Formula  System  Theory  Remark  Enthalpy of mixing from the two-dimensional end members BiI3 and SbI3 of the same structure type [meV atom⁻¹]
BiSbI6  isolated sheet  r2SCAN meta-GGA  doubtful: the cell and its end members may not have kept one structure  0.484